DFT results

1. Mg3CdSe4 in P-43m, As substituting for Se, 1 in 16: r2SCAN+rVV10 energy of substitution 3.13 eV
2. D019 Fe₃Ge, Pb replacing Ge (Pb_Ge), 1/6 substitution: r2SCAN energy of substitution 1.79 eV
3. cubic Mn₂Co₂₁B₆ in Fm3̄m, Cu replacing Co (Cu_Co) (3-fold site), 1/21 substitution: SOGGA11 (remark: doubtful: it includes the strain energy of another functional's geometry) energy of substitution 0.62 eV
4. orthorhombic Ga₇AlAs₈ in Fmm2, In replacing Ga (In_Ga) (site 2 of 3), 1/14 substitution: r2SCAN energy of substitution 0.29 eV